Simulation summary

| Compound | Space group | Theory | Result |
|---|---|---|---|
| LiMn2Ni9 | P4/mmm | r²SCAN | volumetric mass density 8.16 g/cm³; signed distance to the hull of all other phases (positive above) 32 meV/atom; cohesive energy E$_{c}$ 4.26 eV per atom; Fermi-level density of states 0.59 per eV per atom |
| Ba$_{3}$BiO(110) surface | Pm-3m, cubic | BEEF-vdW, on RPBE's structures | adsorption energy ΔE_H calculated with the BEEF-vdW functional -0.88 eV |